{"formula": "4H-indium nitride", "case": "gap: HSE06, wavelength: 212, period: 110, width: 33, height: 165", "xc": "Meep, on r²SCAN", "wire-grid polarizer extinction ratio at 212 nm [dB]": 38.7, "wire-grid transmission for the passed polarisation at 212 nm [%]": 29}